DFT results

Formula & Symmetry & System & Method & Remark & Result \\
\hline
amorphous indium-zinc oxide (2:1 In:Zn) & - & O atom (bonded to 2 In and 2 Zn; 3.64 Å from the defect) at interstitial H (charge -1; as H on metal; nearest metals In at 1.9 Å, In at 2.0 Å, Zn at 2.5 Å, Zn at 2.8 Å and In at 3.0 Å) & LAK on r²SCAN geometries & such values missed their lab check; a learned potential made the glass; usually not the lowest form at this charge & ¹⁷O quadrupolar coupling constant C_Q -1.78 MHz \\
hydroxylated wurtzite ZnO(0001) surface with 5.6 OH per nm² in bridge sites & - & Sn atom (in C3H9Sn; bonded to 3 C, and to O of the surface) of the adsorbed product of the step O-H* + SnMe4 → O-SnMe3* + CH4, adsorbate coverage of 0.92 per nm² & r²SCAN+rVV10 & the slab has an unscreened polarization field; the product may have lower forms & distance from Sn to its nearest bonded C neighbour 2.15 Å; longest Sn-C bond distance 2.16 Å; adsorbate–substrate bond distance d(Sn–O) 1.97 Å; vertical distance above the highest heavy atom of the adsorbate-free surface 1.8 Å \\
aqueous Zr(OH)F2-OZr(OH)3 + HCl reaction (Zr–O cleavage, ZrO2 cluster model) & - & 1 M pre-complexed etchant, +3 explicit H2O, new metal-ligand bond forms first & ωB97M-V/C-PCM//B3LYP-D4 & this method missed its lab check; the metal has fewer neighbors than in many solids, so may react far more easily than its film; the metal may hold too few waters; ωB97M-V's barriers on metals are below measured ones; forms with a further bridge, which can be much lower, were left out & Gibbs free energy barrier at 25 °C (largest rise from the reactants or any preceding minimum) 61.6 kJ/mol; log10 of the per-bond transition state theory rate in s⁻¹ at 25 °C with 1 M preformed etchant complex 2.0 \\
transition state 2 of the SiF3-OSiH3 + OH⁻ reaction in aqueous solution (Si–O scission, cluster model of SiO2) & - & no further explicit waters, etchant at 1 mol/L, associative path; at this point: Si-O breaks and H transfer & B3LYP-D4/C-PCM & - & Si–O distance to the leaving group 2.558 Å; absolute value of the imaginary frequency 206 cm⁻¹ \\
heavily doped GaP (F-43m) with 3.12% substitution of Ga by Mg ([Mg] = 7.7×10²⁰ cm⁻³) & - & periodic charge-neutral doping, pristine r2SCAN lattice constants, SOC not included & HSE06 on r²SCAN geometries & not checked against measurements & folding-corrected band slope dE/dk at the Fermi surface relative to the undoped band's 0.96; spectral weight of the unfolded band at the Fermi surface 93 %; Mg-derived fraction of the band at the Fermi level EF 0.7 %; Fermi-surface band character from the original atom on the dopant site, before substitution 0.8 % \\
the reaction Ni(dmap)2* → Ni(CH3N(CH3)CHCH(CH3)O)(dmap)* + H* on Ni/Si-terminated NiSi(111) precovered with 5.2 Cl per nm² & - & 1.54 nm² cell, dmap: 1-dimethylamino-2-propoxide & harmonic transition-state theory on RPBE//rev-vdW-DF2 & the layer rearranges into a higher form than its reference, and a lower one may exist; the search may have missed a lower arrangement of the layer; may be too fast, as any rise to the separated fragments isn't counted & base-10 logarithm of the reaction probability per incident gas molecule at 300 °C, if not blocked by the layer -20.7 \\
hydroxylated hexagonal La2O3(0001), with 10.0 OH per nm² & - & N atom (in C8H20N2OTa; bonded to C and Ta; accepting an H bond from O) of the adsorbed product of the step O-Ta(NtBu)(NEt2)2* + H2O → O-Ta(NtBu)(NEt2)(OH)* + HNEt2 (earlier: Ta(NtBu)(NEt2)3 binds at O-H and loses NEt2 as HNEt2), coverage 0.83 per nm² & r²SCAN ΔSCF on r²SCAN+rVV10 geometries & its lab check passed, but had no case like this; one of several forms of this termination; the surface is metastable, as it has a lower form; the product may have lower forms; a little less sure, as it converged slowly & N 1s BE (vs. E_vac of the adsorbate-free surface, one-point calibration to experiment) 399.86 eV \\
W(110)/amorphous SiO2/W(110) with an excess of 1.8 O atoms nm⁻² & - & O atom (bonded to 2 Si at 1.63 Å and 1 La at 2.71 Å; bonded to the added La; 4.5 Å into the amorphous SiO2 from the electrode's outer plane) at La on Si's site (3.0 Å into the amorphous SiO2 from the electrode's outer plane) in a stack & r²SCAN ΔSCF & atoms' shifts narrowly missed their lab check; one small model of the interface; the stack has a lower, rebuilt form; includes a wider rearrangement of the stack; atoms move off their sites; the oxide's binding energies are probably too high & O 1s XPS peak position in binding energy (EF = 0, calibrated to one measured peak) 533.50 eV \\
amorphous 4:1:1 indium-gallium-zinc oxide & - & O atom (bonded to 3 In at 2.04 to 2.22 Å), quenched structure 7, no defects & LAK on r²SCAN geometries & such values missed their lab check; a learned potential made the glass & ¹⁷O quadrupolar coupling constant C_Q 4.65 MHz \\
amorphous In-Ga oxide (In:Ga = 1:2) & - & O atom (bonded to 1 In and 2 Ga; 3.62 Å from the defect) at an O vacancy (charge 0; the missing O was bonded to 3 Ga; nearest metals Ga at 1.5 Å, Ga at 1.6 Å, Ga at 2.6 Å, In at 3.1 Å and Ga at 3.4 Å) & LAK on r²SCAN geometries & such values missed their lab check; a learned potential made the glass & ¹⁷O quadrupolar coupling constant C_Q 6.05 MHz \\
Nb diffusion along the Σ7 (21-30)[0001] symmetric tilt grain boundary in hcp Ru & - & - & r²SCAN & this method missed its lab check; may depend on the cell's width & Em of the Nb interstitial/interstitialcy along [0001] 2.24 eV; Em of the Nb interstitial/interstitialcy along [4-510] 3.80 eV \\
aqueous HF2⁻-induced cleavage of Si-C in the low-k film cluster SiF3-CH=CH2 (as made or after a plasma) & - & 3 additional explicit water molecules, 1 M etchant, associative mechanism & r²SCAN-D4/SMD//B3LYP-D4 & this method missed its lab check & Gibbs free energy barrier at 25 °C (largest rise from the reactants or any preceding minimum) 65.8 kJ/mol; log10 of the Eyring rate constant per bond (s⁻¹) at 25 °C and 1 M etchant 1.3 \\
(110)-oriented silicon passivated with one hydrogen atom on each topmost atom & - & ordered monolayer of the alkene C12H7F17 (Si-H* + R-CH=CH2 → Si-CH2CH2R*, R = 1H,1H,2H,2H-perfluorodecyl) & optB88-vdW on rev-vdW-DF2 geometries & this kind of calculation missed its lab check & molecular surface concentration (2.39 or 3.19, whichever has the lower energy per molecule) 3.19 molecules/nm² \\
gas-phase dissociation MnCp(CO)2(CNMe)⁻ → Mn(CO)2(CNMe) + Cp⁻ & - & CNMe: methyl isocyanide & ωB97M-V//ωB97X-D3(BJ) & not checked against measurements; the double hybrid and the other functionals disagree; the ion is at best metastable; a dipole-bound anion wouldn't show in this basis & E_diss at 0 K 2.37 eV \\
bare Rh(111) surface & - & C atom (in a molecule with no bond to the surface; bonded to 2 H, C and Ga; one of 3 alike) of intact adsorbed GaEt3, adsorbate coverage of 1.01 per nm² & PBEsol ΔSCF on r²SCAN+rVV10 geometries & its lab check passed, but had no case like this; at best metastable, as a reacted form is lower; a charge-transfer final state, so the main line may lie higher & BE(C 1s) relative to the Fermi edge with single-line experimental calibration 283.59 eV \\
HfZrO4 & Pc & scandium–carbon complex (Sc_Hf–C_O), polar orthorhombic phase, alternating Hf/Zr (001) layers, charge state +1, O site coordinated by 2 Hf (2.04–2.13 Å) and 1 Zr (2.17 Å) & r²SCAN & the ground state's spin is unsure & Bader charge of one O atom 1.8 Å from the defect center -1.23 e; Bader charge of one O atom 2.3 Å from the defect center -1.33 e; Bader charge of one O atom 2.4 Å from the defect center -1.19 e; ⟨q_Bader⟩ over 2 O atoms at 2.6 Å from the defect centre -1.33 e; Bader charge of one Hf atom 2.8 Å from the defect center 2.60 e; Bader charge of one O atom 3.0 Å from the defect center -1.33 e \\